Simulation summary

crystal & space group & system & functional & remark & surface formation energy [J/m²] & measured \\
\hline
SrFeRhAs$_{2}$ & I$\bar{4}$m2 & (100) surface plane, 7.9 Å thick & PET-OMat-S (machine-learned potential) & - & 0.89 & - \\
FeCoGa & I4mm & (100) surface plane, 7.1 Å thick & BEEF-vdW & doubtful: it includes the strain energy of another functional's geometry & 2.01 & - \\
TiSnS4 & P21/c & (001) surface, 6.1 Å film & DFT-r2SCAN & - & -0.13 & - \\
LaRhPdP$_{2}$ & P4/nmm & (100) surface plane, 6.3 Å thick & DFT-HSE06 & doubtful: it includes the strain energy of another functional's geometry & 1.30 & - \\
perovskite LuGaO3 & Pnma & (100) surface, 8.3 Å film & r²SCAN+D4 & - & 1.73 & - \\
LaNi4Zn2 & I4/mmm & (100) surface, 9.3 Å film & DFT-r2SCAN & - & 1.57 & - \\
Ca4ZnO5 & I4 & (110) surface, 10.4 Å film & DFT-PBEsol & - & 1.21 & - \\
beta-cobalt & - & (111) surface plane, 10.0 Å thick & MEAM (force field) & - & 2.09 & Co (Fm-3m): mean surface energy 1.95 J/m² (solid-vapour, near melting point) \\
YbZnPb & P6$_{3}$mc & (10$\bar{1}$0) surface plane, 4.1 Å thick & GAM & doubtful: it includes the strain energy of another functional's geometry & 0.66 & - \\
LuYO$_{4}$ & Cm & (010) surface plane, 5.4 Å thick & DFT-HSE06 & - & 1.48 & - \\
Ta$_{2}$VC$_{2}$ & R$\bar{3}$m & (11$\bar{2}$0) surface plane, 7.7 Å thick & DFT-PBEsol & - & 3.70 & - \\
V$_{4}$Cr$_{5}$ & I4/mmm & (100) surface plane, 8.6 Å thick & HSEsol & doubtful: it includes the strain energy of another functional's geometry & 3.96 & - \\
Mg$_{4}$Pt$_{2}$PdAu & R$\bar{3}$m & (10$\bar{1}$0) surface plane, 5.2 Å thick & DFT-PBEsol & - & 1.39 & - \\
Bi$_{2}$SSe$_{2}$ & Pnma & (001) surface plane, 17.3 Å thick & DFT-HSE06 & - & 0.24 & - \\
NaZr2AsTe2 & R-3m & (11-20) surface, 5.9 Å film & r²SCAN+SOC & doubtful: it includes the strain energy of another functional's geometry & 0.81 & - \\
CsHO & Pnma & (100) surface plane, 4.4 Å thick & r²SCAN+rVV10 & - & 0.30 & - \\
LaInOSe$_{2}$ & Aem2 & (110) surface plane, 5.3 Å thick & DFT-HSE06 & - & 0.46 & - \\
half-Heusler ZrNiBi & - & (110) surface plane, 8.8 Å thick & DFT-PBEsol & - & 1.01 & - \\
AgBSe$_{2}$ & I$\bar{4}$2d & (110) surface plane, 10.0 Å thick & PET-MAD-S 1.6+D3(BJ) (machine-learned potential) & - & 0.38 & - \\
HfIrCoAl & F$\bar{4}$3m & (110) surface plane, 8.7 Å thick & vdW-DF-cx & doubtful: it includes the strain energy of another functional's geometry & 2.40 & - \\
NiNbP$_{2}$ & P6$_{3}$/mmc & (11$\bar{2}$0) surface plane, 8.4 Å thick & PET-OMat-S (machine-learned potential) & - & 1.72 & - \\
Mo5Ag & P2/m & (100) surface, 5.3 Å film & DFT-HSE06 & doubtful: it includes the strain energy of another functional's geometry & 2.73 & - \\
Ru2PtNiAl4 & R-3m & (11-20) surface, 4.2 Å film & DFT-r2SCAN & - & 2.15 & - \\
PtSnS & Pca2$_{1}$ & (100) surface plane, 9.2 Å thick & SevenNet-0 (machine-learned potential) & - & 0.37 & - \\
scheelite LuNbO4 & I41/a & (001) surface, 10.7 Å film & MACE-MPA-0 (machine-learned potential) & - & 0.77 & - \\
BaBF$_{5}$ & Pmn2$_{1}$ & (100) surface plane, 5.0 Å thick & DFT-PBEsol & - & 0.21 & - \\
Sn5Se4 & P21/c & (010) surface, 8.5 Å film & DFT-PBEsol & - & 0.39 & - \\
CsInBr$_{3}$ & P$\bar{1}$ & (010) surface plane, 22.5 Å thick & PET-OMAD-S (machine-learned potential) & - & 0.11 & - \\
FePt$_{2}$Ni$_{6}$ & C2/m & (001) surface plane, 14.4 Å thick & DFT-HSE06 & doubtful: it includes the strain energy of another functional's geometry & 1.73 & - \\
CsNa$_{2}$TaS$_{4}$ & I$\bar{4}$2m & (100) surface plane, 3.6 Å thick & TM & doubtful: it includes the strain energy of another functional's geometry & 0.31 & - \\
CaAg$_{3}$Ga$_{3}$ & P2$_{1}$/m & (010) surface plane, 6.5 Å thick & SevenNet-l3i5 (machine-learned potential) & - & 0.61 & - \\
ordered Ba$_{0.5}$Ca$_{0.5}$ & P4/nmm & (101) surface plane, 8.3 Å thick & PET-OMat-S (machine-learned potential) & - & 0.28 & - \\